First-principles data

Task: estimate the PBEsol result for RbTlCu₂I₄ (No. 23).
Answer: formation enthalpy -0.7 eV/atom

Q: What does PBEsol give for Ti₃RuPd₄ (No. 123)?
A: The formation enthalpy is -0.6 eV/atom.

Q: What does RPA@PBEsol give for LaZrCo2 (P4/mmm) (remark: doubtful: it includes the strain energy of another functional's geometry)?
A: The formation enthalpy is 0.0 eV/atom.

Q: What does PBEsol give for CsCd4P3 (P4/mmm)?
A: The formation enthalpy is -0.2 eV/atom.

Task: estimate the PET-OMat-S (machine-learned potential) result for YIrAl₂ (No. 63).
Answer: formation enthalpy -0.9 eV/atom

Q: What does r²SCAN give for PbCu₂O₂ (No. 141)?
A: The formation enthalpy is -0.7 eV/atom.

Q: What does PET-MAD-S 1.6 (machine-learned potential) give for RbAuH₂ (No. 166) (remark: doubtful: it relaxed to a cell whose proportions differ from the given one's by over 8%)?
A: The formation enthalpy is -0.2 eV/atom.

Task: estimate the PBEsol result for YHfCu4 (P4/mmm).
Answer: formation enthalpy -0.1 eV/atom

Task: estimate the vdW-DF-cx result for MgHg2ZnS4 (R3m) (remark: doubtful: it includes the strain energy of another functional's geometry).
Answer: formation enthalpy -0.7 eV/atom

Task: estimate the SevenNet-l3i5+D3(BJ) (machine-learned potential) result for Sc₆YGaO₁₂ (No. 148).
Answer: formation enthalpy -3.4 eV/atom

Q: What does BEEF-vdW give for CsKAuP (No. 40)?
A: The formation enthalpy is -0.5 eV/atom.

Q: What does rVV10 give for Mg3Sc4Ta (P4/mmm) (remark: doubtful: it includes the strain energy of another functional's geometry)?
A: The formation enthalpy is 0.0 eV/atom.

Q: What does BEEF-vdW give for AgAlP₂Se₅S (No. 1)?
A: The formation enthalpy is -0.3 eV/atom.

Q: What does RPA@r2SCAN give for InSnO₂ (No. 166)?
A: The formation enthalpy is -1.4 eV/atom.

Task: estimate the PBEsol+SOC result for CsIrTe₂ (No. 194) (remark: doubtful: it includes the strain energy of another functional's geometry).
Answer: formation enthalpy -0.5 eV/atom

Q: What does r2SCAN+D3(BJ) give for NbO₂F (No. 9)?
A: The formation enthalpy is -3.0 eV/atom.

Task: estimate the r²SCAN result for Ba₃SrZnCd (No. 38).
Answer: formation enthalpy -0.2 eV/atom

Task: estimate the AM05 result for Ba2Au2Sn (Immm) (remark: doubtful: it includes the strain energy of another functional's geometry).
Answer: formation enthalpy -0.7 eV/atom

Task: estimate the r2SCAN+rVV10 result for Sr₂PtO₄ (No. 74).
Answer: formation enthalpy -2.0 eV/atom

Task: estimate the LDA result for BaHfSb₂ (No. 166).
Answer: formation enthalpy -0.8 eV/atom

Q: What does r2SCAN+SOC give for SrYCuSe3 (Cmcm) (remark: doubtful: it includes the strain energy of another functional's geometry)?
A: The formation enthalpy is -1.8 eV/atom.

Task: estimate the r²SCAN result for CsMgBeI₅ (No. 1).
Answer: formation enthalpy -1.3 eV/atom

Q: What does PET-OMAD-S (machine-learned potential) give for ZnInGa (No. 129)?
A: The formation enthalpy is 0.0 eV/atom.

Q: What does r2SCAN+rVV10 give for ScFe4Au (F-43m)?
A: The formation enthalpy is -0.1 eV/atom.